Simulation summary

Formula  Space group  Case  Method  Remark  net magnetization [μ_B/atom]  lab value
4H-barium manganite  -  -3% biaxial strain in the (11-20) plane  PBEsol  not the ground state; doubtful: the k-mesh, or the interpolation on it, may be too coarse  0.60  -
manganese hafnium oxide MnHfO3  R3c, rhombohedral  -  PBE  -  0.00  -
Co (cobalt)  Fd-3m, cubic  -  PBEsol  doubtful  1.71  Co (close-packed): saturation moment per atom = 1.7 μB
BaMnAsCl  Cm  +3.6% biaxial strain in the (001) plane  HSE06  -  0.00  -
CsCl-type iron monoaluminide  -  +1% uniaxial strain along [001]  PBEsol  -  0.35  -
MnNi3Al2  P4/mmm  -0.75% uniaxial strain along [100]  LDA  -  0.69  -
BiFeO3  R3m  -  PBEsol  -  0.62  BiFeO3 (perovskite): saturation moment per atom = 0.01 μB (in a saturating field, 5 K, weak ferromagnetism of canted antiferromagnet, epitaxial film, SQUID magnetometry)
hexagonal erbium disilicide  -  -  r2SCAN+D4  -  0.92  -